First-principles data

Calculations on rhombohedral FeCl2 [R-3m, rhombohedral] with DFT (LDA) yield a N(E) within ~0.2 eV of EF of 0.823 states/eV per atom, an average electron speed at the Fermi level of 1.397 10⁵ m/s, a spin polarization P close to the Fermi level of -100 % and a maximum spin magnetic moment on a single atom of 3.439 μ_B. Experiment gives FeCl2 (R-3m) an ordered moment of 4.5 μB (CdCl2 type, for Fe, extrapolated to 0 K).
With MACE-MPA-0 (machine-learned potential), we obtain for Zn2SnHfO6 [R3] a lowest zone-center optical phonon frequency (negative if imaginary) of 37.57 cm⁻¹.
With DFT (LDA), we obtain for LiF an average electron effective mass of 0.98 mₑ.
With DFT (r2SCAN), we obtain for trigonal AlB5N3P3 [P3m1, trigonal] (remark: doubtful: it includes the strain energy of another functional's geometry) an enthalpy of formation of -0.30 eV per atom.
Calculations on tetragonal BaTiO3 [P4mm] with DFT (PBEsol) yield a lattice parameter a of 3.968 Å, a c lattice constant of 4.071 Å, a density ρ of 6.042 g/cc and an average nearest-neighbour interatomic distance of 2.089 Å. When BaTiO3 (P4mm) is measured, a = 3.99, c = 4.03 Å (tetragonal perovskite) and the density is 5.9 g/cm³.
With DFT (PBE), we obtain for GeSiCSn [R3m] (-1% biaxial strain in the (0001) plane) a lattice parameter a of 3.733 Å, a c lattice constant of 18.64 Å, a density ρ of 5.127 g/cc, an average nearest-neighbour interatomic distance of 2.106 Å, a min. Si–1NN distance of 1.901 Å and a longest Si bond length in the first coordination shell of 1.901 Å.
Calculations on cubic Cu3LiO2 [Pn-3m, cubic] with DFT (r2SCAN) yield a density ρ of 6.046 g/cc, an average nearest-neighbour interatomic distance of 2.171 Å, a lattice parameter a of 5.015 Å and an avg. NN distance at the Cu site (4 neighbors) of 2.171 Å.
Calculations on a sheet of CdF2 with DFT (PBE) yield an average electron effective mass of 0.56 mₑ.
Calculations on tetragonal IrLaGe3 [I4mm, tetragonal] (+2% biaxial strain in the (001) plane, other dimensions held) with r2SCAN+rVV10 yield a N(E) within ~0.2 eV of EF of 0.305 states/eV per atom.
Calculations on tetragonal Zr2CaBaO6 [P4/mmm, tetragonal] with HSE06@PBE yield a calculated direct band gap of 5.489 eV.
With r2SCAN+rVV10, we obtain for beta-PdBi2 (remark: without LO-TO splitting) a highest-frequency Γ mode without LO–TO splitting of 101 cm⁻¹.
With DFT (PBEsol), we obtain for orthorhombic BAl3Sb4 [Pmm2, orthorhombic] (at 4.5 GPa) a V/N of 22.0 Å3/atom.